Calculated properties

Q: What does r2SCAN+rVV10 give for TiNiAl4 intermetallic in P-1 (remark: doubtful: it includes the strain energy of another functional's geometry)?
A: The relative energy vs. F222 ordering is -104.1 meV atom⁻¹.